Simulation summary

1. ordered In0.5Ga0.25Al0.25N [Amm2], neutral Al vacancy (VAl), 32-atom supercell: DFT (r2SCAN) (remark: doubtful: the cell, or its vacuum, may be too small for this result) mean outward NN displacement Δr around the defect 0.664 Å, max. displacement of host atoms 0.993 Å
2. Ir8Cu(100) slab [I4/mmm], t_film = 4.0 Å: BEEF-vdW WF 5.13 eV